Computed values

Calculations on monoclinic V6C5 [C2/m] with DFT (r2SCAN) yield a G of 185 GPa, a Young's modulus of 444 GPa, a lateral contraction ratio ν of 0.20, a ρ_calc of 5.70 g/cm³, a bulk modulus B of 248 GPa and a universal anisotropic index of 0.04.